{"formula": "diamond cubic Si", "case": "C–Pt complex (Cᵢ–Pt_{Si}), charge +1, spin 1/2, about Cs symmetry, nucleus: Si with 4 Si at 2.34 to 2.37 Å, 3.43 Å from the atom with the most spin, mean of 2 alike", "xc": "r²SCAN on HSE06 geometries", "net spin on the atom (in its Voronoi cell) [electrons]": 0.029}